HSE06-D3(BJ)//r2SCAN+rVV10 predicts that the etch step H2O2(g) → H2O (near the surface, with no covalent bond to it) + O (on the site's own Si and its neighbour Si), with the surface's Si-Si (the named bond) parted (the first reaction of H2O2 near the Si-Si chain bond of (*Si)(*SiH)2SiF) on Si(110), with one H on each top Si atom (1.25 nm² cell) (remark: r2SCAN+rVV10 missed its lab check on barriers; another bond may react more easily) has an activation energy from the adsorbed state of 1.03 eV, a relative TS energy (separated reactants = 0) of 0.80 eV, a reverse barrier of 5.76 eV and an effective barrier (largest energy rise from an earlier to a later state along the pathway) of 1.03 eV.
r2SCAN+rVV10 predicts that the reaction N2H4(g) + CH3* → N2H3* + CH4(g) (exchange with a surface group; the molecule's H atom bonds to the surface group's C atom, and the rest of the molecule stays on the surface) at a surface Ga atom on otherwise clean GaN(10-10) surface (neighbouring N site occupied by H, cell area 1.32 nm²) (remark: not checked against measurements) has an activation energy from the adsorbed state of 2.01 eV, a saddle-point energy relative to the separated reactants of -0.17 eV and a reverse barrier from the adsorbed products of 0.82 eV.